DFT results

Within LDA, HfZr₃S₃Se₅ [Cm, no. 8] is found to have a calculated electronic band gap of 0.38 eV.
Within PBEsol, Ni2CuSn4 [R-3m] (on the lattice of Ni2AuSn4) is found to have a calculated electronic band gap of 0.00 eV.
Within SCAN, KAl₂TaO₆ [R3̄, no. 148] is found to have a calculated electronic band gap of 4.72 eV.
Within HSE06, HfMo3C2N2 [C2/m] is found to have a calculated electronic band gap of 0.00 eV.
C₆H₄F₈N₂O₆ [P1̄, no. 2] was studied in HSE06+D3(BJ), where its calculated electronic band gap equals 6.51 eV.
TiMoReS₆ [P3m1, no. 156] (pressurized to 1 GPa) was studied in HSE06, where its calculated electronic band gap equals 0.00 eV.
InGa2Al3N6 [P3m1] was studied in HSE06, where its calculated electronic band gap equals 2.59 eV.
Within HSE12, Au₇Cu [Fmmm, no. 69] is found to have a calculated electronic band gap of 0.00 eV.
LaZnAg₃Si₂ [Amm2, no. 38] was studied in N12, where its calculated electronic band gap equals 0.00 eV.
NaAlW2O8 [P-3m1] was studied in DD-r2SCANH, where its calculated electronic band gap equals 7.93 eV.
Within HSE06, Ga₂BPAs₂ [Imm2, no. 44] ((001) in-plane biaxial strain of +3%, no out-of-plane cell relaxation) is found to have a calculated electronic band gap of 1.04 eV.
Experimentally, Ga2S3 (Cc) at ambient pressure has a band gap of 2.8 eV. Ga2S3 [R-3m] (at 6 GPa) was studied in rVV10, where its calculated electronic band gap equals 0.00 eV.